{"compound": "Hf2 N3 Sc1", "space_group": "Immm, #71", "method": "DFT (PBEsol)", "aggregate compressional wave velocity V_P [km/s]": 6.828, "polycrystalline shear wave velocity [km/s]": 4.120, "Debye temperature from elastic constants [K]": 604.7}